crystal & case & functional & remark & result \\
\hline
h-BN-like AlN with 33.3% Lu substitution on the cation sublattice, layers constrained to be planar & lattice-matched in plane to wurtzite (0001), biaxially strained by -1%, one SQS supercell (Al$_{32}$Lu$_{16}$N$_{48}$) & LDA & not checked against measurements & a-axis lattice constant 3.257 Å; cell parameter c 4.665 Å \\
clean (100)-oriented TiN surface & reaction [C5HF6O2]* + Ru(EtCp)2 → EtCp* + [C5HF6O2]Ru(EtCp)* (Ru(EtCp)2 = bis(ethylcyclopentadienyl)ruthenium) at a full inhibitor layer of hexafluoroacetylacetone (enol) (bound by Hhfac → C5HO2F6* + ½ H2; 2.8 per nm²), in-plane cell area 1.78 nm² & r2SCAN+rVV10 & not checked against measurements; from a constrained structure, not a true saddle; its electronic state is in doubt & activation barrier from the adsorbed state 8.44 eV \\